Computed values

We ran r²SCAN+rVV10 on the band of the symmetric stretch of H bonded to B and Si (mixed with the antisymmetric stretch of H bonded to B and Si; one mode per cell) at the reacting site after the step B2H6(g) → BH3* + BH3(g) (at the two atoms of one dimer (bare Si and bare Ge)) on otherwise hydrogen-saturated 2×1 silicon (001) surface (cell area 2.4 nm²) (remark: not checked against measurements; this method's intensities are noisy on Si and Ge, and weak ones by twofold or more; the product may have lower forms) and found that its infrared intensity I⊥ (per cell, field perpendicular to the surface plane) is 9.8 km/mol.

We ran HSE06 at r²SCAN's lattice on interstitial N next to interstitial N in monoclinic HfO2 (P21/c) (charge -2, at a 3-fold site of O, C1 symmetry) and found that its N–N bond length at the defect is 1.228 Å.

We ran scalar-relativistic r²SCAN on a pair of neutral Ge and Sb atoms in vacuum (most stable electronic state found within the spin-unrestricted approach) (remark: spin-contaminated, so the true ground state's may differ) and found that its net number of unpaired electrons at 0.6 Å is 1.

When a surface Ir atom (bonded to 9 Ir, and to Cl of the adsorbate; 1.2 Å below the adsorbate-free surface's top heavy atom; one of 2 alike) beside intact adsorbed HfCl4 on Ir(111) surface with a 1/4 ML (2×2) oxygen overlayer in fcc hollow sites (adsorbed at an areal density of 0.98/nm²) is calculated with r²SCAN ΔSCF on r²SCAN+rVV10 geometries (remark: its lab check passed, but had no case like this), the BE(Ir 4f7/2) relative to the Fermi edge with single-line experimental calibration is 60.46 eV, the ΔBE(Ir 4f7/2) vs. the substrate peak is -0.35 eV, the Ir 4f7/2 BE shift from the substrate line (initial-state part only) is -0.39 eV and the final-state contribution to the Ir 4f7/2 core-level shift relative to the substrate peak is 0.04 eV.